Computed values

HfZrO4 in Cmmm, sodium substitutional on hafnium by DD-RSH-CAM => displacement of the Na atom from the lattice site (charge +1) 0.29 Å